DFT results

* SrPtAs (P63/mmc): r2SCAN+rVV10, harmonic lowest cell-doubling phonon frequency (r2SCAN, negative if imaginary) 35 cm-1, highest optical phonon frequency at the Gamma point calculated with r2SCAN without LO/TO splitting 214 cm-1, lowest zone-center optical phonon frequency from r2SCAN (imaginary modes shown as negative) 54 cm-1, average phonon frequency (r2SCAN) 117 cm-1, r2SCAN ZPE 21.7 meV atom⁻¹, upper-to-lower edge frequency ratio of the lowest phonon band gap from dispersion-corrected r2SCAN (1 if no gap) 1.44
* monoclinic Nb1 O4 Zr1(1 1 0) surface (#12): r2SCAN+rVV10 specific surface energy 1.09 J/m²
* cubic Au1 Li2 Sn1 (#216): DFT-PBEsol heat of formation -0.55 eV atom⁻¹
* rhombohedral Ag2 O6 Te1 Ti1 (#146): r2SCAN+rVV10 G-modulus 16 GPa, Young's modulus 46 GPa